Simulation summary

r2SCAN meta-GGA run on InGaZnO4 with an amorphous structure, O atom (bonded to 3 In and 1 Ga; 3.33 Å from the defect) at an O vacancy (charge 0; the missing O was bonded to 1 In, 2 Ga and 1 Zn; nearest metals In at 1.6 Å, Zn at 2.0 Å, Ga at 2.3 Å, Ga at 2.5 Å and Ga at 2.8 Å) (remark: such values missed their lab check; a learned potential made the glass) finished: ¹⁷O quadrupolar coupling constant C_Q = 1.72 MHz, EFG tensor asymmetry = 0.28